compound; symmetry; system; functional; remark; result
2H-AgNiO2; P63/mmc; neutral F interstitial, 32-atom cell; r2SCAN+rVV10; -; total spin moment m_s of the cell 9 μB
monoclinic Ga2AlAs3; Cc; -; DFT-LDA; doubtful: it includes the strain energy of another functional's geometry; enthalpy of formation -0.4 eV atom⁻¹